Computed values

compound  case  functional  remark  result
bare α-quartz SiO2(0001), closed by siloxane bridges  recoil ejection of Si from the surface, kick along the outward normal to the Si atom, which has 4 Si-O bonds to the surface and lies 0.63 Å below the highest atom, 1.44 nm² cell at 0 K  r2SCAN+rVV10 on r2SCAN geometries  not checked against measurements  neutral Si removal energy at frozen geometry 20.95 eV
Si(111) surface capped with one H per outermost atom and then modified by adding HF at an areal density of 0.9 nm⁻²  recoil ejection of F from the surface, kick along the outward normal to the F atom, which has 1 F-Si bond to the surface and is outermost, 1.15 nm² cell at 0 K  HSE06 on r2SCAN geometries  the same calculation in r2SCAN missed its lab check on differences between elements' cohesive energies  neutral F removal energy at frozen geometry 5.71 eV
rearranged form of bare β-Si3N4(0001)  recoil ejection of N from the surface, kick along the outward normal to the N atom, which has 2 N-Si bonds to the surface and is outermost, 1.50 nm² cell at 0 K  r2SCAN+rVV10 on r2SCAN geometries  not checked against measurements  neutral N removal energy at frozen geometry 7.54 eV
HF-modified H:Si0.5Ge0.5(100)-(2×1) (1.6 added HF/nm², originally one H per dimer atom)  recoil ejection of F from the surface, kick along the outward normal to the F atom, which has 1 F-Si bond to the surface and lies 0.23 Å below the highest atom, 1.22 nm² cell at 0 K  HSE06 on r2SCAN geometries  not checked against measurements  neutral F removal energy at frozen geometry 6.16 eV